First-principles data

optB88-vdW//rev-vdW-DF2 predicts that Ir(PF3)4 dissociation into Ir(PF3)3 and PF3 on the Si-terminated (011) surface of IrSi (lattice axes b < a < c) (remark: this method puts whole depositions too far uphill) has a reaction energy with each species adsorbed separately of -1.63 eV.
ωB97M-V//r²SCAN+rVV10 gives the reaction Ru(tmm)(CO)2* + H2 → RuH(CO)2(tmm·H)* (and then RuC6H8O2 leaves to the gas) on AlN(0001), with NH2 on three in four of the top Al atoms and NH3 on the rest, carrying the product of Ru(tmm)(CO)3 → Ru(tmm)(CO)2* + CO (1.00 nm² cell) (remark: not checked against measurements; the polar slab has an unscreened field; the precursor's own reaction is doubtful) a reaction energy to the adsorbed products relative to the separated reactants (annealed surface) of -0.65 eV, a reaction energy including product desorption, relative to the separated reactants, with the surface annealed of -0.04 eV and an E_des of the gaseous product of 0.60 eV.
RPBE//rev-vdW-DF2 gives the reaction CH3NH2* → CH2NH2* + H* on Cu(111) (remark: not checked against measurements) a reaction energy with each species adsorbed separately of 1.14 eV.
r²SCAN on r²SCAN+rVV10 geometries predicts that the reaction Al-O + NH3 → Al-NH2 + H-O of one molecule with one Al-O bond in HfAl2O5 in the amorphous state (at one 1.8 Å bond picked for a low transition state, with the attacked Al bonded to 4 O, and the leaving O to 3 Al at angles of 120° and 131° to the bond) (remark: the same calculation in r2SCAN+rVV10 missed its lab check on reaction energies; a learned potential made the glass; other bonds change too; the search is unsure in glasses with a metal; includes a lasting rearrangement of the glass) has an overall reaction energy from the free gas molecule and guest-free glass to the product (negative if downhill) of 0.20 eV.
rev-vdW-DF2 predicts that the reaction Ti(Cp)* → Ti* + (Cp)* on Si-terminated C49-TiSi2(021) (axes a < c < b) (remark: this method puts whole depositions too far uphill) has a reaction energy with each species adsorbed separately of 1.97 eV.
rev-vdW-DF2 gives the reaction RuO(dmbd)* → Ru(dmbd)* + O* on Ru(0001) (dmbd: 2,3-dimethylbutadiene) (remark: this method puts whole depositions too far uphill) a reaction energy with each species adsorbed separately of -0.60 eV.
rev-vdW-DF2 gives the decomposition of adsorbed Al(acac)(CH3CH(CH2)CH3)2 to adsorbed Al(acac)(CH3CH(CH2)CH3) and adsorbed CH3CH(CH2)CH3 on the Al/Ir-terminated (110) surface of IrAl (acac: acetylacetonate) (remark: this method puts whole depositions too far uphill) a reaction energy with each species adsorbed separately of -1.04 eV.
RPBE//rev-vdW-DF2 gives the reaction Si2* → 2 Si* on Si-terminated NiSi2(111) (remark: not checked against measurements; an adsorbate's atoms are at most weakly bonded to each other) a reaction energy with each species adsorbed separately of -0.86 eV.